First-principles data

zinc-blende AlAs [F-43m], vacancy of As, in its lowest form at each charge by DD-r²SCAN (remark: not checked against measurements) => ε(3+/+) − E$_v$ 0.37 eV, shift per unit pressure of the (+3/+1) defect level measured from the valence band edge, E$_T$ − E$_V$ -92 meV/GPa, pressure coefficient of the energy separation from the (+3/+1) level up to the CBM 74 meV/GPa
Sc_W point defect in suspended monolayer 2H-WS$_2$ by r²SCAN+rVV10 with spin–orbit coupling (remark: such values missed their lab check) => ε(−/2−) − E$_v$ 1.75 eV, E$_c$ − ε(−/2−) -0.04 eV, CTL (-1/-2) w.r.t. vacuum -3.97 eV
alpha-Si$_3$N$_4$, Cd on the Si site ($\mathrm{Cd_{Si}}$), on the 6c site with 4 N neighbours at a mean 1.73 Å by hybrid DFT (HSE06) (remark: the host's gap may be too narrow) => ε(0/−) − E$_v$ 0.79 eV, E$_c$ − ε(0/−) 5.34 eV, ε(−/2−) − E$_v$ 1.46 eV, E$_c$ − ε(−/2−) 4.68 eV
zinc-blende GaP [F-43m], interstitial Cr by r²SCAN with HSE06 band edges (remark: a lower state may be missing; less sure for a partly filled d or f shell) => ε(+/0) − E$_v$ 2.00 eV, E$_c$ − ε(+/0) 0.26 eV
4H-SiC, Mo interstitial defect ($\mathrm{Mo_{i}}$) by r²SCAN with HSE06 band edges (remark: a lower state may be missing; less sure for a partly filled d or f shell; the host's gap may be too narrow) => ε(2+/+) − E$_v$ 1.03 eV, E$_c$ − ε(2+/+) 2.10 eV, ε(+/0) − E$_v$ 1.98 eV, E$_c$ − ε(+/0) 1.16 eV
adsorbed Au atom on suspended single-layer penta-PdS$_2$ by rev-vdW-DF2 (remark: such values missed their lab check) => ε(+/0) − E$_v$ -0.06 eV, E$_c$ − ε(+/0) 1.36 eV, CTL (+1/0) w.r.t. vacuum -5.84 eV, ε(0/−) − E$_v$ 0.97 eV, E$_c$ − ε(0/−) 0.33 eV, CTL (0/-1) w.r.t. vacuum -4.81 eV
I_Se defect in a free-standing InSe monolayer by rev-vdW-DF2 (remark: depends on the cell's size; its spin or shape changed in this method; such values missed their lab check) => ε(0/−) − E$_v$ 1.77 eV, E$_c$ − ε(0/−) -0.31 eV, CTL (0/-1) w.r.t. vacuum -4.39 eV
monoclinic HfO$_2$, C–N complex ($\mathrm{C_{O}}$–$\mathrm{N_{O}}$), in its lowest form at each charge by hybrid DFT (HSE06) (remark: not checked against measurements) => ε(3+/2+) − E$_v$ 2.86 eV, shift per unit pressure of the (+3/+2) defect level measured from the valence band edge, E$_T$ − E$_V$ -16 meV/GPa, pressure coefficient of the energy separation from the (+3/+2) level up to the CBM 17 meV/GPa